Computed values

cubic BN (No. 216), vacancy–O complex (V_B–O_N), charge +1, spin 3/2, about C3v symmetry, nucleus: N with 4 B at 1.56 to 1.57 Å, 2.41 Å from the atom with the most spin, mean of 6 alike / HSE06 (remark: a state with opposed spins is lower; not HSE06's ground state) / nitrogen-14 hyperfine interaction tensor eigenvalue closest to zero: 1.51 MHz / principal component of A(¹⁴N) with the second-largest magnitude: 1.54 MHz / A(¹⁴N) principal value (largest in magnitude): 4.90 MHz / core spin-polarisation contribution to the ¹⁴N Fermi contact term: -1.02 MHz
wurtzite AlN, Y–Be complex (Y_Al–Be_Al), charge 0, spin 1/2, about C1 symmetry, nucleus: N with 4 Al at 1.85 to 1.90 Å, 2.83 Å from the atom with the most spin / HSE06 / nitrogen-14 hyperfine interaction tensor eigenvalue closest to zero: -0.63 MHz / principal component of A(¹⁴N) with the second-largest magnitude: -0.64 MHz / A(¹⁴N) principal value (largest in magnitude): 4.06 MHz / core spin-polarisation contribution to the ¹⁴N Fermi contact term: -1.39 MHz
hexagonal GaN, F–Li complex (F_i–Li_Ga), charge -2, spin 1/2, about Cs symmetry, nucleus: N with 4 Ga at 1.93 to 1.98 Å, 2.84 Å from the atom with the most spin, mean of 2 alike / HSE06 / nitrogen-14 hyperfine interaction tensor eigenvalue closest to zero: 1.33 MHz / principal component of A(¹⁴N) with the second-largest magnitude: 1.40 MHz / A(¹⁴N) principal value (largest in magnitude): 4.92 MHz / core spin-polarisation contribution to the ¹⁴N Fermi contact term: -0.93 MHz